Computed values

| Crystal | Space group | Case | Method | Result | measured |
|---|---|---|---|---|---|
| CdHgZn2S4 | P3m1 | at 2 GPa | DFT (PBE) | unit cell dimension a 3.966 Å; unit-cell edge length c 13.23 Å; density ρ 5.273 g/cm³; mean NN distance 2.409 Å; shortest Zn–neighbor distance in the first coordination shell 2.326 Å; longest Zn–X distance (X = first-shell neighbor) 2.396 Å | - |
| KLaRu2O6 | P4/mmm, No. 123 | [001] axis strained uniaxially by +2.4% | DFT (PBE) | unit cell dimension a 3.967 Å; unit-cell edge length c 7.919 Å; density ρ 6.343 g/cm³; mean NN distance 2.126 Å; shortest O–neighbor distance in the first coordination shell 1.916 Å; longest O–X distance (X = first-shell neighbor) 2.044 Å | - |
| ScYN2 | P-6m2, No. 187 | under an applied pressure of 5 GPa | DFT (PBEsol) | unit cell dimension a 3.814 Å; unit-cell edge length c 4.636 Å; density ρ 4.602 g/cm³; mean NN distance 2.202 Å; mean bond length between the Sc site and its 5 nearest neighbours 2.249 Å | - |
| Zr18FeCo4Si4 | Pm, No. 6 | - | DFT (PBE) | unit cell dimension a 7.501 Å; unit-cell edge length b 3.525 Å; unit-cell edge length c 19.83 Å; angle between the a and c axes of the conventional cell 100.8 degrees | - |
| 1T-PdTe2 | - | - | DFT (PBEsol) | unit cell dimension a 4.034 Å; unit-cell edge length c 5.086 Å; density ρ 8.376 g/cm³; mean NN distance 2.697 Å; shortest Te–neighbor distance in the first coordination shell 2.697 Å; longest Te–X distance (X = first-shell neighbor) 2.697 Å | a = 4.036, c = 5.128 Å (CdI2 type), density 8.29 g/cm³ (CdI2 type, polycrystal) |
| ordered In0.25Ga0.5Al0.25P | P-4m2, No. 115 | [001] axis strained uniaxially by +3% | DFT (PBEsol) | unit cell dimension a 3.885 Å; unit-cell edge length c 11.48 Å; density ρ 3.883 g/cm³; mean NN distance 2.396 Å; shortest Ga–neighbor distance in the first coordination shell 2.372 Å; longest Ga–X distance (X = first-shell neighbor) 2.384 Å | - |
| rock-salt ScSe | Fm-3m | +2.4% uniaxial strain along [111] | DFT (PBE) | unit cell dimension a 5.493 Å; density ρ 4.970 g/cm³; mean NN distance 2.747 Å; shortest Se–neighbor distance in the first coordination shell 2.747 Å; longest Se–X distance (X = first-shell neighbor) 2.747 Å; mean lateral strain ε_lat -0.875 % | unstrained ScSe (NaCl type, Fm-3m): a = 5.398 Å (298 K) |
| SnPbZrTiO6 | Imm2 | - | DFT (r2SCAN) | unit cell dimension a 5.618 Å; unit-cell edge length b 5.678 Å; unit-cell edge length c 8.557 Å; density ρ 6.826 g/cm³; mean NN distance 2.024 Å; shortest O–neighbor distance in the first coordination shell 1.784 Å | - |
| W4SeTe7 | Pm | - | PBE+D3(BJ) | unit cell dimension a 6.197 Å; unit-cell edge length b 3.461 Å; unit-cell edge length c 13.52 Å; density ρ 9.781 g/cm³; mean NN distance 2.721 Å; angle between the a and c axes of the conventional cell 91.86 degrees | - |
| ordered PbHf0.5Zr0.5O3 | P4/mmm, No. 123 | under an applied pressure of 2 GPa | DFT (PBEsol) | unit cell dimension a 4.109 Å; unit-cell edge length c 8.221 Å; density ρ 9.331 g/cm³; mean NN distance 2.220 Å; shortest Zr–neighbor distance in the first coordination shell 2.055 Å; longest Zr–X distance (X = first-shell neighbor) 2.069 Å | - |
| SrCr3Bi4O12 | Im-3, No. 204 | - | PBE+U | unit cell dimension a 8.318 Å | - |
| CaZrO2I2 | P4mm, No. 99 | - | PBE+D3(BJ) | unit cell dimension a 3.806 Å; unit-cell edge length c 9.098 Å; density ρ 5.255 g/cm³; mean NN distance 2.522 Å; shortest Ca–neighbor distance in the first coordination shell 2.362 Å; longest Ca–X distance (X = first-shell neighbor) 2.362 Å | - |